Simulation summary

r²SCAN+SOC run on CaPdCuGa(11-20) surface in R3m, 17.1 Å film finished: density of states N(E) averaged over approximately E_F ± 0.2 eV = 0.462 states/eV per atom
DFT (PBEsol) run on MnRuIrGe in F-43m finished: density of states N(E) averaged over approximately E_F ± 0.2 eV = 0.603 states/eV per atom, avg. Fermi velocity v_F = 2.696 10⁵ m/s, spin polarization near the Fermi level = 97.00 %, G_VRH = 99.39 GPa, E_Hill = 263.9 GPa, c11 = 351.8 GPa
r2SCAN meta-GGA run on Bi3Se3O(0001) surface in P63/m, 6.0 Å film finished: density of states N(E) averaged over approximately E_F ± 0.2 eV = 0.499 states/eV per atom
HSE06 hybrid DFT run on ScAgSn in P-6m2 finished: density of states N(E) averaged over approximately E_F ± 0.2 eV = 0.387 states/eV per atom, avg. Fermi velocity v_F = 6.970 10⁵ m/s
AM05 run on Cr3Al4 in I4/mmm, (100) surface, 4.5 Å film (remark: doubtful) finished: density of states N(E) averaged over approximately E_F ± 0.2 eV = 0.613 states/eV per atom, spin polarization near the Fermi level = -15.84 %, maximum site-projected spin moment = 3.860 μB
r²SCAN+rVV10+SOC run on Au2ZnAl2 in Pmmn finished: density of states N(E) averaged over approximately E_F ± 0.2 eV = 0.227 states/eV per atom
DFT (PBEsol) run on BaRh2In in P63/mmc finished: density of states N(E) averaged over approximately E_F ± 0.2 eV = 0.740 states/eV per atom, G_VRH = 26.63 GPa, E_Hill = 70.67 GPa, c11 = 172.2 GPa, c12 = 85.92 GPa, c13 = 17.51 GPa
r2SCAN meta-GGA run on Ta3Mo5 in I4mm finished: density of states N(E) averaged over approximately E_F ± 0.2 eV = 0.473 states/eV per atom
DFT (PBEsol) run on NbRh2Zn in I4/mmm finished: density of states N(E) averaged over approximately E_F ± 0.2 eV = 0.380 states/eV per atom, avg. Fermi velocity v_F = 5.686 10⁵ m/s, G_VRH = 82.62 GPa, E_Hill = 221.5 GPa, c11 = 289.8 GPa, c12 = 187.8 GPa
HSE12s run on Mg4Zr5(100) surface in I4/mmm, 18.8 Å film finished: density of states N(E) averaged over approximately E_F ± 0.2 eV = 0.905 states/eV per atom
r2SCAN meta-GGA run on Nb3B4(010) surface in Immm, 8.2 Å film finished: density of states N(E) averaged over approximately E_F ± 0.2 eV = 0.494 states/eV per atom
r²SCAN+SOC run on MnCo in Pmma, (100) surface, 5.8 Å film finished: density of states N(E) averaged over approximately E_F ± 0.2 eV = 1.182 states/eV per atom, maximum site-projected spin moment = 3.497 μB, largest single-atom μ_orb (magnitude) = 0.073 μB